Simulation summary

crystal & symmetry & method & remark & result \\
\hline
alpha-gadolinium molybdate & - & DFT-r2SCAN & not an altermagnet, but too close in energy to one to be ranked & current spin polarization along the optimal direction 0.00 %; maximum altermagnetic spin splitting 0.00 eV; mean altermagnetic band splitting 0.000 eV \\
NiMnY & Imma & DFT-r2SCAN & not an altermagnet & current spin polarization along the optimal direction 0.00 %; maximum altermagnetic spin splitting 0.00 eV; mean altermagnetic band splitting 0.000 eV \\
iron(II) oxide (FeO) & C2/c & r²SCAN+U & - & current spin polarization along the optimal direction 0.00 %; maximum altermagnetic spin splitting 0.00 eV; mean altermagnetic band splitting 0.000 eV; energy of the lowest non-altermagnetic order relative to the lowest altermagnetic order -2.0 meV per magnetic atom \\
OsScO$_{4}$ & P2$_{1}$/c & DFT-r2SCAN & not an altermagnet & current spin polarization along the optimal direction 0.00 %; maximum altermagnetic spin splitting 0.00 eV; mean altermagnetic band splitting 0.000 eV \\
CoThC & P4$_{2}$/mmc & DFT-r2SCAN & not an altermagnet & current spin polarization along the optimal direction 0.00 %; maximum altermagnetic spin splitting 0.00 eV; mean altermagnetic band splitting 0.000 eV \\
AgMoO$_{5}$P & C2/c & r²SCAN+U & not an altermagnet & current spin polarization along the optimal direction 0.00 %; maximum altermagnetic spin splitting 0.00 eV; mean altermagnetic band splitting 0.000 eV \\
strontium diazenide (SrN$_{2}$) & C2/c & DFT-r2SCAN & not an altermagnet & current spin polarization along the optimal direction 0.00 %; maximum altermagnetic spin splitting 0.00 eV; mean altermagnetic band splitting 0.000 eV \\
V$_{4}$O$_{8}$PF & P4/n & r²SCAN+U & not an altermagnet & current spin polarization along the optimal direction 0.00 %; maximum altermagnetic spin splitting 0.00 eV; mean altermagnetic band splitting 0.000 eV \\
V$_{3}$O$_{4}$ & P2 & r²SCAN+U & not an altermagnet & current spin polarization along the optimal direction 0.00 %; maximum altermagnetic spin splitting 0.00 eV; mean altermagnetic band splitting 0.000 eV \\
manganese metasilicate (MnSiO$_{3}$) & P2$_{1}$/c & r²SCAN+U & not an altermagnet & current spin polarization along the optimal direction 0.00 %; maximum altermagnetic spin splitting 0.00 eV; mean altermagnetic band splitting 0.000 eV \\
VO & P63/mmc & DFT-r2SCAN & not an altermagnet & current spin polarization along the optimal direction 0.00 %; maximum altermagnetic spin splitting 0.00 eV; mean altermagnetic band splitting 0.000 eV \\
μ-Nb6Co7 & R-3m & DFT-r2SCAN & - & current spin polarization along the optimal direction 0.00 %; maximum altermagnetic spin splitting 0.00 eV; mean altermagnetic band splitting 0.000 eV \\